{"formula": "a-InGaZnO4", "case": "O atom (bonded to 1 In, 1 Ga and 1 Zn; 2.62 Å from the defect) at interstitial H (charge +1; as a hydroxyl; nearest metals In at 2.6 Å, In at 2.7 Å, Ga at 3.0 Å, Ga at 3.0 Å and Zn at 3.4 Å)", "xc": "DFT (r2SCAN)", "remark": "not checked against measurements; a learned potential made the glass; without the cell's charged background, about 0.2 eV higher per unit of positive charge; with the core hole its sign may differ", "O 1s BE shift (initial state only) vs. mean O BE of the defect-free film [eV]": -0.19, "initial-state O 1s core-level binding energy shift relative to the same atom in the defect-free structure [eV]": -0.01}
{"formula": "C2H6 surface species on an Al3Ta(110) slab with aluminum termination", "xc": "optB88-vdW//rev-vdW-DF2", "remark": "the same calculation in rev-vdW-DF2 missed its lab check on binding energies", "adsorption Gibbs free energy ΔG_ads(T, p) at T = 200 °C and p = 10 Pa, harmonic approximation [eV]": 0.68, "adsorption Gibbs free energy ΔG_ads(T, p) at T = 300 °C and p = 10 Pa, harmonic approximation [eV]": 0.87, "adsorption Gibbs free energy ΔG_ads(T, p) at T = 400 °C and p = 10 Pa, harmonic approximation [eV]": 1.05}
{"formula": "rock salt AlN with Zn on 4.17% of the cation sites and Si on 4.17% of the cation sites", "case": "stress-free, one quasi-random Al44Zn2Si2N48 cell", "xc": "DFT (r2SCAN)", "remark": "the same calculation in HSE06 missed its lab check", "calculated E_gap (counting any defect levels) [eV]": 4.45}
{"formula": "O vacancy with 2 F added, near the interface between amorphous SiO2 and the amorphous InGaZnO4 beneath it (model 2)", "case": "z = 0.5 Å into amorphous InGaZnO4, with z = 0 at interface 2", "xc": "hybrid DFT (HSE06)", "remark": "one site in one model; shallow levels aren't counted", "stable charge state across the a-InGaZnO4 band gap [e]": 0.00}
{"formula": "Co(tmeda) adsorbed on Si-terminated CoSi2(111)", "case": "tmeda: tetramethylethylenediamine", "xc": "r2SCAN+rVV10//rev-vdW-DF2", "remark": "the same calculation in rev-vdW-DF2 missed its lab check", "formation energy referenced to solid Co and gas-phase CH4, NH3 and H2 [eV]": 4.39}
{"formula": "Si(110), with one H on each top Si atom", "case": "reaction Si-H* + SiHCl3 → Si-SiCl3* + H2, 1.25 nm² cell, gas at 10 Pa", "xc": "transition-state theory on ωB97M-V//r2SCAN+rVV10", "remark": "r2SCAN+rVV10 missed its lab check on sticking probabilities; with estimated vibrations", "log10 k_fwd (k_fwd in s⁻¹, adsorbed reactant) at 250 °C": -15.8}
{"formula": "gaseous GeF(NH2)", "case": "name: amidofluorogermanium", "xc": "CCSD(T)//ωB97X-D3(BJ)", "remark": "not checked against measurements", "vertical IE [eV]": 10.49, "AIE [eV]": 9.74, "adiabatic EA [eV]": 0.10, "vertical detachment energy of the anion [eV]": 0.85}
{"formula": "gas-phase reaction Al(Me-amd)(CH3)2 → Al(CH3NC(CH2)NCH3)(CH3) + CH4", "case": "Me-amd: N,N'-dimethylacetamidinate", "xc": "transition-state theory on CCSD(T)//PBE0-D3(BJ) with Lindemann falloff", "remark": "the same calculation in ωB97M-V missed its lab check on main-group rates", "base-10 logarithm of the reaction rate constant in s⁻¹ at 300 °C in N2 at 100 Pa": -12.0}
{"formula": "freestanding (001)-oriented HfO2 thin film 6 cation layers thick, cut from the ferroelectric orthorhombic Pca2_1 phase", "case": "c polar, 52 Å² 1×2 cell, 2 × (OH⁻ on the P+ surface, H⁺ on the P− surface), 2 Sm replacing Hf in the outermost cation layer at P+, 1 oxygen vacancy per cell", "xc": "LDA on r2SCAN+rVV10 geometries", "remark": "not checked against measurements; includes a lasting rearrangement of the host", "solution energy (taking up bixbyite Sm2O3 and giving off monoclinic HfO2) [eV per Sm]": -0.535}
{"formula": "Mo(C6H6)2/hydroxylated α-Al2O3(0001), bridging OH density 15.3 nm⁻²", "case": "adsorbed without dissociation, 0.73/nm²", "xc": "rev-vdW-DF2//r2SCAN+rVV10", "remark": "not checked against measurements", "adsorption energy (negative if bound) [eV]": -0.71}
{"formula": "diamond (carbon)", "case": "Li_i, q = -1, without phonon-carrier scattering", "xc": "r2SCAN + T-matrix and Boltzmann transport", "remark": "this method missed its lab check on dopants that give free carriers", "defect density threshold for 10% suppression of κph at T = 300 K [cm⁻³]": 2.7e+18, "defect density threshold for 50% suppression of κph at T = 300 K [cm⁻³]": 4e+19}
{"formula": "bare Al(111)", "case": "O atom (bonded to 2 H, and to Al of the surface) of intact adsorbed H2O, coverage 0.91 per nm²", "xc": "PBEsol ΔSCF on r2SCAN+rVV10 geometries", "remark": "not checked against measurements", "O 1s CLS relative to O coordinated to 2 H in an isolated H2O molecule, with the pre-adsorption surface work function added [eV]": -1.67}
{"formula": "2L HfS2 with parallel AbC BcA stacking", "case": "stacking sequence read from the bottom up, capital letters denote anions", "xc": "HSE06 on r2SCAN+rVV10 geometries", "remark": "not checked against measurements", "calculated E_gap [eV]": 1.95}
{"formula": "dissociation of adsorbed RuO4 into RuO3* and O* on Al-terminated RuAl(100)", "xc": "harmonic transition-state theory on RPBE//rev-vdW-DF2", "remark": "the surface itself rearranges; the barrier may be too low, as DFT didn't follow the whole path", "log10 of the forward rate constant in s⁻¹ at 200 °C": 5.7, "log10 of the forward rate constant in s⁻¹ at 300 °C": 7.0, "log10 of the forward rate constant in s⁻¹ at 400 °C": 8.0}
{"formula": "one Na atom on free-standing monolayer 1T-HfS2 with one S vacancy in the upper face", "xc": "HSE06+rVV10 on r2SCAN+rVV10 geometries", "remark": "not checked against measurements", "activation energy for passing through the sheet from above, starting from the landing site [eV]": 3.61, "ΔE‡ for upward passage through the sheet, relative to the landing site on the lower face [eV]": 3.41}
{"formula": "Ru(acac)3* decomposition to Ru(acac)2* and acac* over Ru(10-11)", "case": "acac: acetylacetonate", "xc": "RPBE//rev-vdW-DF2", "remark": "this method puts whole depositions too far uphill; close to its periodic image, so may depend on the cell's size", "surface reaction energy ΔE, each adsorbate in its own cell [eV]": -0.41}
{"formula": "conversion of adsorbed CHCCHCHCC and adsorbed oxygen into adsorbed CCCHCHCC and adsorbed OH on Mo(110)", "xc": "harmonic transition-state theory on rev-vdW-DF2", "remark": "this method missed its lab check on barriers", "log10(kf/s⁻¹) at 200 °C, per site at unit coverages": -5.2, "log10(kf/s⁻¹) at 300 °C, per site at unit coverages": -2.0, "log10(kf/s⁻¹) at 400 °C, per site at unit coverages": 0.3, "log10 kb (s⁻¹ per site, unit coverages) at 300 °C": 8.1}
{"formula": "monoclinic HfO2(010) between W(110) electrodes", "case": "W atom (bonded to 10 W at 2.56 to 3.27 Å; in the electrode's outer plane) in a stack", "xc": "r2SCAN ΔSCF", "remark": "atoms' shifts narrowly missed their lab check; one small model of the interface", "W 4f7/2 XPS peak position in binding energy (EF = 0, calibrated to one measured peak) [eV]": 30.74, "W 4f binding energy shift relative to the average peak position in the electrode interior [eV]": -0.29}
{"formula": "formation of MoO2NCl* and H* from MoO2(NH)Cl* on the Mo/N-terminated β-Mo2N(001) slab", "xc": "optB88-vdW//rev-vdW-DF2", "remark": "this method puts whole depositions too far uphill; the program warned about an electronic state", "surface reaction energy ΔE, each adsorbate in its own cell [eV]": 0.36}
{"formula": "monoclinic (P21/c) Hf0.5Zr0.5O2 with Lu on 12.5% of the cation sites and compensating vacancies on 3.12% of the O sites", "case": "stress-free, one quasi-random Hf14Zr14Lu4O62 cell", "xc": "DFT (PBEsol)", "remark": "not checked against measurements", "energy relative to the polar orthorhombic Pca2_1 phase [meV per formula unit]": -37.9}
{"formula": "the reaction HN(CH3)2* → N(CH3)2* + H* on Si-terminated tetragonal MoSi2(112) precovered with 2.4 N(CH3)2 per nm²", "case": "1.24 nm² cell", "xc": "optB88-vdW//rev-vdW-DF2", "remark": "not checked against measurements", "surface reaction energy ΔE, each adsorbate in its own cell [eV]": -0.26}
{"formula": "Si0.5Ge0.5(100)-(2×1), with one H on each dimer atom", "case": "etch step (*Si)SiH3 + *Ge-H → *Si + *Ge + SiH4(g) (SiH4 leaving, with a neighbour's H; once the site has reacted with 2 H2), at the Si that starts bonded to H at 1.48, H at 1.48, H at 1.49 and Si at 2.35 Å, whose 2.35 Å bond breaks, 1.22 nm² cell", "xc": "r2SCAN+rVV10", "remark": "this method missed its lab check on barriers; one random arrangement of the alloy", "kinetic barrier [eV]": 1.73}
{"formula": "XeF2 on amorphous SiO2 with 4.1 Si-CH3 groups/nm²", "case": "coverage 0.69 per nm², reacted: split into Xe (unbound), CH3F (with CH3 from the surface, unbound) and F (on Si), 2 Xe-F bonds opened", "xc": "r2SCAN+rVV10", "remark": "not checked against measurements; one small patch, and a learned potential made the glass; other products may be lower", "energy of reactive adsorption from the gas phase, negative for exothermic adsorption [eV]": -6.41}
{"formula": "hafnium monosilicide (HfSi)", "sg": "Pnma", "case": "randomly distributed substitutional Hf on Si sites, concentration 12% on the silicon sublattice, 6.2 per 100 sites overall", "xc": "DFT (PBEsol)", "typical Si–Si nearest-neighbor distance [Å]": 2.47, "typical shortest Si–Hf distance for each Si atom [Å]": 2.67, "typical Hf–Hf nearest-neighbor distance [Å]": 2.94}